Q: What does DD-r2SCAN give for Li on Hf's site in monoclinic HfO2 (space group P21/c) (net spin 3 μB at charge +2 and 2 μB at charge +1) (remark: the same atoms are lower as another defect; the spin is unsure; the host also self-traps holes; such values missed their lab check)?
A: The vertical photoionization energy (hole release from charge +2) is 2.09 eV.